Relaxed structures from a DFT study of these cases:
- an O vacancy with added 2 F near the interface of monoclinic HfO2(001) on amorphous SiO2
- an O vacancy near the interface of monoclinic HfO2(001) on amorphous SiO2

They can include metastable forms and reference structures, such as a clean host or a free molecule. Learned potentials proposed many of the starting structures, and made any amorphous part.

A periodic cell (F2Hf50O177Si39, charge -2), relaxed in HSE06:
268
Lattice="11.4649 0 0 0.1224 11.5557 0 0 0 26.6217" pbc="T T T"
O 0.503 4.056 0.036
O 10.498 1.793 0.08
O 2.859 8.623 0.066
O 7.924 8.837 0.081
O 3.448 11.306 0.065
O 1.147 6.714 0.181
O 6.137 4.14 0.272
O 2.76 2.282 0.473
O 9.638 5.271 0.517
O 0.573 9.292 0.486
O 7.448 0.244 0.582
O 5.426 7.024 0.709
Hf 5.676 11.402 0.687
Hf 3.526 6.773 0.961
Hf 9.98 9.005 0.958
Hf 0.772 2.214 1.213
Hf 7.737 4.474 1.218
Hf 9.104 0.783 1.395
Hf 4.72 3.182 1.384
Hf 2.397 10.085 1.538
Hf 0.121 5.567 1.581
O 1.191 0.303 1.749
O 3.622 4.89 1.742
Hf 6.8 7.973 1.651
O 8.305 2.677 1.772
O 5.845 9.721 1.856
O 10.616 7.337 1.964
O 5.462 1.428 2.33
O 7.723 6.155 2.411
O 10.112 10.677 2.359
O 0.905 3.756 2.523
O 3.274 8.347 2.534
O 10.812 1.727 2.713
O 8.6 8.654 2.672
O 6.29 3.994 2.787
O 1.688 6.255 2.783
O 3.851 10.952 2.754
O 8.125 0.549 3.245
O 3.534 2.836 3.197
O 10.327 5.105 3.204
O 1.239 9.728 3.236
O 5.855 7.56 3.437
Hf 0.333 11.549 3.646
Hf 7.129 2.28 3.682
Hf 2.612 4.603 3.695
Hf 9.483 6.962 3.683
Hf 4.826 9.342 3.735
Hf 3.955 1.042 4.032
Hf 1.766 7.918 4.122
Hf 8.651 10.288 4.079
Hf 10.861 3.339 4.154
Hf 6.299 5.673 4.154
O 1.928 0.776 4.384
O 6.642 10.011 4.425
O 8.853 3.017 4.465
O 4.315 5.334 4.474
O 11.22 7.546 4.518
O 5.849 1.312 5.001
O 8.204 5.924 5.046
O 10.534 10.552 5.007
O 1.313 3.628 5.079
O 3.633 8.256 5.118
O 11.15 1.459 5.311
O 6.602 3.766 5.348
O 8.947 8.389 5.296
O 4.375 10.727 5.319
O 2.072 6.069 5.382
O 3.585 2.051 5.886
O 10.499 4.363 5.92
O 1.349 8.973 5.87
O 8.266 11.304 5.87
O 5.935 6.612 5.969
Hf 1.577 1.736 6.295
Hf 8.487 4.027 6.308
Hf 10.84 8.605 6.313
Hf 6.269 10.964 6.284
Hf 3.92 6.322 6.39
Hf 9.892 0.395 6.709
Hf 5.288 2.769 6.741
Hf 7.67 7.363 6.734
Hf 3.091 9.65 6.729
Hf 0.793 5.041 6.811
O 2.143 11.455 7.016
O 8.98 2.22 7.109
O 6.716 9.147 7.067
O 4.442 4.561 7.191
O 11.315 6.845 7.18
O 6.182 1.036 7.633
O 10.872 10.252 7.606
O 1.62 3.307 7.7
O 8.541 5.651 7.659
O 3.984 7.95 7.713
O 0.075 1.251 7.926
O 7.035 3.579 7.932
O 9.326 8.184 7.924
O 4.77 10.504 7.914
O 2.448 5.873 8.012
O 1.978 9.317 8.436
O 8.781 0.038 8.466
O 6.632 7.028 8.546
O 4.301 2.444 8.571
O 11.149 4.697 8.57
Hf 7.906 1.83 8.891
Hf 5.639 8.793 8.935
Hf 1.079 11.1 8.864
Hf 10.221 6.527 9.027
Hf 3.374 4.227 9.158
Hf 4.697 0.579 9.296
Hf 7.125 5.186 9.286
Hf 0.146 2.887 9.358
Hf 2.474 7.551 9.425
Hf 9.354 9.754 9.352
O 2.705 0.234 9.654
O 0.484 7.14 9.848
O 7.369 9.46 9.756
O 9.617 2.357 9.869
O 5.158 4.989 9.879
O 6.592 0.836 10.236
O 8.998 5.246 10.215
O 11.223 10.149 10.168
O 1.977 3.134 10.299
O 4.387 7.837 10.345
O 0.467 0.971 10.528
O 7.295 3.305 10.495
O 9.69 7.956 10.545
O 5.155 10.265 10.509
O 2.648 5.853 10.613
O 2.043 8.869 11.036
O 4.317 1.592 11.087
F 6.959 6.354 11.071
O 8.941 10.938 11.101
O 11.235 3.836 11.208
Hf 2.308 1.176 11.532
Hf 9.233 3.653 11.515
Hf 11.49 8.265 11.649
Hf 7.049 10.429 11.603
Hf 4.543 5.732 11.712
Hf 6.126 2.204 11.785
Hf 3.797 9.416 11.839
Hf 10.728 11.536 11.792
Hf 1.669 4.559 11.966
O 3.014 11.112 12.36
O 7.585 8.785 12.502
O 5.059 3.761 12.668
O 1.306 7.053 12.685
O 10.987 9.855 12.694
O 9.647 1.592 12.813
Hf 8.118 6.967 12.805
O 7.184 0.655 12.867
O 2.53 2.788 12.887
O 7.649 3.047 12.987
O 3.853 7.791 13.045
O 0.672 0.633 13.133
O 9.255 4.958 13.083
O 10.299 7.092 13.149
O 5.461 10.436 13.089
F 6.194 6.16 13.213
O 3.121 5.439 13.32
Si 8.247 1.683 13.61
Si 3.976 2.971 13.585
O 0.426 4.804 13.567
Si 2.591 6.951 13.626
O 4.746 1.488 13.66
Si 10.556 5.596 13.872
Si 5.148 11.507 14.246
O 1.546 9.806 14.321
Si 0.806 11.278 14.448
O 8.189 6.979 14.743
O 3.796 3.442 15.086
O 3.944 10.926 15.122
O 10.771 11.043 15.084
O 8.158 1.684 15.24
O 2.239 7.403 15.16
O 6.137 0.184 15.4
O 10.391 5.403 15.513
Si 1.561 8.799 15.596
O 1.533 0.419 15.676
O 8.929 9.231 15.927
Si 8.353 7.715 16.123
O 11.484 8.681 16.067
Si 10.385 9.878 16.138
Si 6.858 1.372 16.196
Si 2.881 11.108 16.296
O 5.943 2.708 16.418
Si 4.556 3.562 16.481
O 2.391 9.617 16.742
O 4.743 5.141 16.766
O 6.896 7.747 16.772
Si 10.404 5.804 17.068
O 9.269 6.941 17.225
O 0.381 6.411 17.48
O 3.397 0.334 17.553
O 3.518 2.982 17.575
O 10.441 10.555 17.594
O 7.206 0.813 17.683
O 4.577 7.72 17.719
Si 6.049 8.379 17.948
O 6.271 9.964 17.879
Si 4.283 6.134 17.954
O 10.153 4.651 18.242
O 2.748 5.943 18.338
Si 3.067 1.677 18.387
Si 7.043 11.127 18.698
O 1.496 1.67 18.75
Si 1.287 6.38 18.801
Si 10.1 10.687 19.145
O 5.171 5.66 19.214
O 8.485 10.714 19.334
O 6.544 7.906 19.428
O 1.327 7.811 19.531
O 10.697 0.472 19.672
O 3.966 1.694 19.716
Si 10.777 4.431 19.748
O 0.668 5.307 19.837
O 5.998 11.413 19.893
Si 0.43 1.509 19.96
O 10.757 9.453 19.97
O 11.15 2.916 20.117
Si 6.156 6.517 20.142
O 7.444 5.606 20.396
Si 0.753 8.961 20.476
O 1.841 10.173 20.461
Si 4.845 0.786 20.702
O 9.806 4.884 20.964
O 1.266 1.034 21.287
O 5.852 1.735 21.518
O 5.382 6.821 21.532
Si 8.353 5.06 21.604
Si 2.248 11.241 21.624
O 3.857 11.522 21.591
O 5.202 4.193 21.983
O 0.612 8.463 22.015
O 7.736 3.634 22.143
Si 6.246 3.021 22.38
Si 4.994 5.678 22.598
O 8.321 6.194 22.777
O 1.754 10.575 23.036
O 3.502 5.806 23.122
Si 0.764 9.304 23.389
O 6.057 2.492 23.904
O 5.99 5.796 23.864
O 10.779 9.791 23.883
Si 7.364 6.592 24.04
O 10.127 0.664 24.297
O 1.659 4.656 24.347
O 7.06 8.15 24.264
O 11.212 2.947 24.401
O 8.28 10.365 24.442
O 3.533 1.407 24.564
Si 3.166 5.147 24.572
O 1.32 8.372 24.578
O 10.653 5.453 24.741
Si 9.805 10.724 24.758
Si 4.794 2.418 24.894
O 4.101 3.864 24.902
Si 0.287 4.324 25.057
Si 11.089 1.567 25.186
Si 7.256 9.415 25.282
O 8.101 6.017 25.364
O 1.128 1.028 25.618
O 3.406 6.184 25.718
O 5.936 10.218 25.683
Si 9.665 6.192 25.782
Si 2.756 1.07 25.955
O 10.119 7.7 25.974
Si 1.363 8.194 26.181
O 5.196 1.82 26.355
O 9.97 10.721 26.366
